Computed values

potassium cobalt oxide (KCoO2) (I-42d, No. 122), neutral V_O center; r2SCAN+U; M_tot(with vacancy) − M_tot(pristine): 0.00 μ_B